Simulation summary

GeBi3SbTe7 (space group P3m1), -3% biaxial strain in the (0001) plane
functional: rev-vdW-DF2
computed bandgap: 0.22 eV

BAlN2 (space group P-6m2)
functional: PBE0@PBE
computed bandgap: 4.83 eV

cubic perovskite KMgF3 (space group Pm-3m), +1% biaxial strain parallel to (110), zero out-of-plane strain
functional: MS2
computed bandgap: 7.32 eV

titanium tantalum germanide TiTaGe2 (space group Cmmm)
functional: PW91
computed bandgap: 0.00 eV

Ge2Sb2Se5 (space group Cm)
functional: HSEsol
computed bandgap: 0.28 eV

strontium zirconium titanium oxide Sr2ZrTiO6 (space group Amm2)
functional: PBE0
computed bandgap: 5.16 eV

tin fluoride SnF4 (space group I4/mmm), -0.8% equibiaxial strain in (001)
functional: SCAN
computed bandgap: 4.05 eV

LiInPBr (space group R3m)
functional: DFT-LDA
computed bandgap: 0.68 eV